Calculated properties

orthorhombic LaAgPt2Al2 [No. 66]; DFT (PBEsol) (remark: doubtful: the cell and its end members may not have kept one structure); mixing energy relative to LaAg3Al2 and LaPt3Al2 in the P6/mmm structure: 26.30 meV atom⁻¹